| Compound | System | Theory | Remark | Result |
|---|---|---|---|---|
| neutral As atom interacting with a neutral Hf atom in vacuum | lowest state found, E(AB) − E(A) − E(B) | scalar-relativistic Hartree-Fock | not checked against measurements; lacks spin-orbit coupling, which matters here | V(r = 1.6 Å) 15.01 eV; V(r = 1.8 Å) 5.539 eV; V(r = 2 Å) 1.313 eV; V(r = 2.2 Å) -0.165 eV |
| clean Mo(110) | surface Mo atom (bonded to H and 10 Mo; level with the adsorbate-free surface's top heavy atom; one of 2 alike) beside the adsorbed product of the step BH3 → BH2* + H*, surface coverage 0.89 nm⁻² | r2SCAN on r2SCAN+rVV10 geometries | the product may have lower forms | Bader charge on Mo in the ground state 0.08 e; Bader charge on Mo in the core-hole state, including the charge of the hole -0.36 e |
| Al–O bond rupture upon HF2⁻ attack on the Al-silicate model compound Al(OH)2(H2O)-OSi(OH)3 in aqueous media | 3 additional explicit water molecules, 1 M etchant, pathway in which the metal first binds the incoming group | LC-ωPBE-D3(BJ)/SMD//B3LYP-D4 | this method missed its lab check; includes the metal's uptake of water; the metal may hold too few waters; forms with a further bridge, which can be much lower, were left out | relative Gibbs energy of the pre-reactive complex (25 °C, separated reactants as zero) -9.7 kJ/mol; G_rel of the Al–F bond-forming, H-transfer transition state TS1 (25 °C, zero at separated reactants) 10.4 kJ/mol; G_rel of the 1st intermediate (intact bond, new metal-bound group other than H2O, T = 25 °C, referenced to separated reactants) -45.4 kJ/mol; ΔG‡(TS2) with respect to the separated reactants for Al–F bond formation at 25 °C -19.2 kJ/mol; ΔG of the second intermediate vs. separated reactants (bond intact, new ligand other than H2O on the metal, 25 °C) -75.6 kJ/mol; Gibbs free energy of TS3 (3 H transfers) relative to the separated reactants at 25 °C -21.0 kJ/mol |
| amorphous HfO2 with 6.7 OH per nm² | methoxo(methyl)bis(methylcyclopentadienyl)hafnium adsorbed on a full inhibitor layer of bis(dimethylamino)dimethylsilane (bound by SiMe2(NMe2)2 + H* → SiC4H12N* + C2H7N; 1.7 per nm²), 1.19 nm² cell, gas at 10 Pa | transition-state theory on HSE06-D3(BJ)//r2SCAN+rVV10 | not checked against measurements; one patch of a glass that a learned potential made; with estimated vibrations | log10(θ) at adsorption-desorption equilibrium for the intact molecule, 250 °C, reactions ignored -7.7 |